DFT results

1. V_O defect in the interface region of a-SiO$_2$ on a-InGaZnO$_4$, 5.4 Å into the amorphous InGaZnO4 from interface 1, at a site bonded to 2 Ga + 1 In + 1 Zn: TASK (remark: one site in one model; the glass itself may hold the carrier; not converged with the cell's size; a lower structure may be missing; the same calculation in HSE06 missed its lab check) (+2/0) charge transition level above the VBM of amorphous InGaZnO$_4$ 2.16 eV
2. a Ga vacancy near the interface of amorphous Al2O3 on amorphous InGaZnO4, 0.4 Å into the amorphous InGaZnO4 from interface 1: TASK (remark: one site in one model; one charge is only metastable; the glass itself may hold the carrier; the defect moves or rebonds away from this site; includes a wider rearrangement of the stack; the same calculation in HSE06 missed its lab check) (+3/+2) charge transition level above the VBM of amorphous InGaZnO$_4$ -0.61 eV, (+3/+1) charge transition level above the VBM of amorphous InGaZnO$_4$ -0.86 eV